DFT results

With r2SCAN ΔSCF, we obtain for a Ga atom (neighbours O at 1.81, 1.85, 1.87 and 1.87 Å; nearest metal Zn at 2.80 Å; 2.29 Å from the defect) at an O vacancy (charge +2; the missing O was bonded to 2 In, 1 Ga and 1 Zn; nearest metals In at 2.0 Å, Zn at 2.1 Å, Ga at 2.3 Å, In at 2.8 Å and In at 2.8 Å) in amorphous InGaZnO4 (cooled at 3 K/ps) (remark: not checked against measurements; a learned potential made the glass; includes a lasting rearrangement of the glass; without the cell's charged background, about 0.2 eV higher per unit of positive charge) a core-level Ga 2p binding-energy shift (relative to its element's mean in the defect-free film) of 0.00 eV.